Simulation summary

Crystal	Symmetry	Theory	Result
Cd1 Mg1 Pd3 Si1	#160	mBEEF	DOS near EF (about ±0.4 eV) 0.260 states/eV per atom
Al1 B4 Sb5	#160	DFT-LDA	E_f 0.4 eV atom⁻¹